Formula, Space group, Theory, Mean bond length between the Li site and its 2 nearest neighbours [Å]
monoclinic lithium metaborate (LiBO2), Cc, r²SCAN, 1.951
monoclinic LiCu3O2, P2, r²SCAN, 1.813